Formula & Symmetry & System & Theory & Remark & Result \\
\hline
gaseous (CH3)2CHNHC(CH3)NC(CH3)2 & - & - & ωB97M-V//ωB97X-D3(BJ) & not checked against measurements & EA (adiabatic) 0.03 eV \\
bare Mo(110) & - & ordered monolayer of the phosphonic acid C8H19O3P (R-PO(OH)2 → RPO3H* + ½ H2, R = octyl) & r2SCAN+rVV10 on rev-vdW-DF2 geometries & this kind of calculation missed its lab check & grafting density giving the lowest per-molecule energy (of 3.58, 4.09 and 4.77) 4.77 molecules/nm² \\
amorphous In-Zn oxide (In:Zn = 1:3) & - & Zn atom (neighbours O at 1.95, 1.98 and 1.99 Å; H at 1.64 Å; nearest metal Zn at 2.77 Å; 1.64 Å from the defect) at an O vacancy holding two H (charge 0; as two H on metals; the missing O was bonded to 1 In and 3 Zn; nearest metals Zn at 1.9 Å, Zn at 2.1 Å, Zn at 2.2 Å, In at 2.3 Å and Zn at 3.0 Å) & LAK ΔSCF on r2SCAN geometries & not checked against measurements; a learned potential made the glass & Zn 2p BE shift vs. mean Zn BE of the defect-free film -0.03 eV \\
copper & Fm-3m & - & RPBE on rescaled r2SCAN geometries & not checked against measurements & bulk ballistic conductance per unit area along [1-21] at 300 K 1.07 ×10¹⁵ S/m² \\